According to optPBE-vdW, ScTiCu4In2 (space group P4/mmm) (P4/mmm order with 100% unlike pairs) has a density of states within about 0.4 eV of the Fermi level of 0.371 states/eV per atom.